DFT results

Task: estimate the r²SCAN result for K2Na(O2)2 (Ibam, #72).
Answer: nearest neighbours (O–O) 1.42 Å, nearest neighbours (Na–O) 2.37 Å and nearest neighbours (K–O) 2.73 Å

Q: What does r²SCAN give for Mg4In4Ga (I4/mmm, #139)?
A: The electrons per atom (filled shells, Ga 4p) is 2.7 and the band centre from the Fermi level (filled shells, Ga 4p) is -3.08 eV.

Q: What does r2SCAN+U give for ZnCoF4 (P21/c)?
A: The Neel temperature is 16 K, the mean field temperature is 25 K, the Curie Weiss temperature is -24 K, the magnon bandwidth is 4.3 meV, the fastest magnon speed is 1.8 km/s and the slowest magnon speed is 0.90 km/s.

Q: What does r²SCAN give for CaSc2AlO (P4/mmm)?
A: The formation energy is -1.44 eV/atom.

Task: estimate the r²SCAN result for Mn3Ir (P4/mmm, #123).
Answer: interband ε2 (0.5 eV) 22, interband ε2 (0.75 eV) 24, interband ε2 (1 eV) 19, interband ε2 (1.25 eV) 26, interband ε2 (1.5 eV) 40 and interband ε2 (2 eV) 33

Q: What does r²SCAN give for GdCu5 (P6/mmm)?
A: The states at the Fermi level per eV per atom of its element (Gd 5d) is 1.21, the states at the Fermi level per eV per atom of its element (Gd 4f) is 0.037 and the states at the Fermi level per eV per atom of its element (Cu 3d) is 0.16.

Task: estimate the r²SCAN result for Sc2ZnAl3 (Pmm2, #25).
Answer: electrons per atom (filled shells, Sc 3d) 2.0, band centre from the Fermi level (filled shells, Sc 3d) -1.65 eV, electrons per atom (filled shells, Zn 3d) 9.9, band centre from the Fermi level (filled shells, Zn 3d) -7.56 eV, electrons per atom (filled shells, Al 3p) 2.5 and band centre from the Fermi level (filled shells, Al 3p) -2.98 eV

Q: What does r²SCAN give for BaPt4B (P6/mmm, #191)?
A: The states at Fermi level with spin-orbit coupling is 0.35 per eV per atom.